{"formula": "Pb2SnTiO6", "sg": "R3m, #160", "case": "under biaxial strain of +2% in the (0001) plane", "xc": "PET-OMAD-S (machine-learned potential)", "energy relative to the unstrained cell [meV/atom]": 9.135, "mean in-plane stress, positive in tension [GPa]": 5.474}
{"formula": "InGa4AlP6", "sg": "Cm, #8", "case": "under biaxial strain of +0.5% in the (100) plane", "xc": "GFN1-xTB (tight binding)", "energy relative to the unstrained cell [meV/atom]": 0.485, "mean in-plane stress, positive in tension [GPa]": 0.690}
{"formula": "BaTiO2S", "sg": "Pmm2", "case": "-2.4% biaxial strain in the (010) plane", "xc": "PBE", "energy relative to the unstrained cell [meV/atom]": 12.01, "mean in-plane stress, positive in tension [GPa]": -4.579}
{"formula": "ordered Sn0.25Si0.75O2", "sg": "Immm, #71", "case": "under biaxial strain of -1.5% in the (010) plane", "xc": "MACE-MPA-0 (machine-learned potential)", "energy relative to the unstrained cell [meV/atom]": 8.333, "mean in-plane stress, positive in tension [GPa]": -9.974}
{"formula": "27R-SiC", "sg": "R3m", "case": "+0.8% uniaxial strain along [11-20]", "xc": "Vashishta (force field)", "energy relative to the unstrained cell [meV/atom]": 0.681, "uniaxial stress, positive in tension [GPa]": 2.624}
{"formula": "Cs2PdI6", "sg": "I4/mmm, #139", "case": "under biaxial strain of -1% in the (001) plane", "xc": "PBEsol", "energy relative to the unstrained cell [meV/atom]": 0.903, "mean in-plane stress, positive in tension [GPa]": -0.367}
{"formula": "ordered CsPbCl0.5Br2.5", "sg": "Fmm2, #42", "case": "under biaxial strain of -2.4% in the (010) plane", "xc": "SevenNet-l3i5 (machine-learned potential)", "energy relative to the unstrained cell [meV/atom]": 4.977, "mean in-plane stress, positive in tension [GPa]": -0.847}
{"formula": "ZrMoN2", "sg": "P-6m2", "case": "-1% uniaxial strain along [1-100]", "xc": "PET-OMAD-S (machine-learned potential)", "energy relative to the unstrained cell [meV/atom]": 1.012, "uniaxial stress, positive in tension [GPa]": -2.998}
{"formula": "brookite titanium(IV) oxide", "case": "+1.6% equibiaxial strain in (010), other strain components zero", "xc": "PBE", "remark": "doubtful", "energy relative to the unstrained cell [meV/atom]": 6.524}
{"formula": "In2GaBi3", "sg": "C222, #21", "case": "+1.6% equibiaxial strain in (100), other strain components zero", "xc": "PBEsol", "remark": "doubtful", "energy relative to the unstrained cell [meV/atom]": 4.223}
{"formula": "cuprite red copper oxide", "case": "under biaxial strain of +2.4% in the (111) plane", "xc": "rigid-ion Morse (force field)", "energy relative to the unstrained cell [meV/atom]": 5.320, "mean in-plane stress, positive in tension [GPa]": 2.974}
{"formula": "NbWV2O8", "sg": "P2/m, #10", "case": "uniaxial strain ∥ [100]: -1.5%", "xc": "MACE-MPA-0 (machine-learned potential)", "remark": "doubtful: it relaxed to a cell whose proportions differ from the given one's by over 8%", "energy relative to the unstrained cell [meV/atom]": 0.882, "uniaxial stress, positive in tension [GPa]": -1.613}
{"formula": "GeSi2O6", "sg": "C222", "case": "+1% uniaxial strain along [100], other dimensions held", "xc": "r²SCAN", "energy relative to the unstrained cell [meV/atom]": 0.914, "uniaxial stress, positive in tension [GPa]": 2.018}
{"formula": "Cd3SeTe2", "sg": "Imm2, #44", "case": "under biaxial strain of -1.5% in the (010) plane", "xc": "bond-order (force field)", "energy relative to the unstrained cell [meV/atom]": 3.306, "mean in-plane stress, positive in tension [GPa]": -1.132}
{"formula": "LaIr3Si2", "sg": "P6/mmm, #191", "case": "under biaxial strain of -3% in the (0001) plane", "xc": "PBE", "energy relative to the unstrained cell [meV/atom]": 35.62, "mean in-plane stress, positive in tension [GPa]": -11.62}
{"formula": "ordered InP0.5As0.5", "sg": "P-4m2, #115", "case": "uniaxial strain ∥ [001]: +2%", "xc": "PBEsol", "energy relative to the unstrained cell [meV/atom]": 1.613, "uniaxial stress, positive in tension [GPa]": 1.044}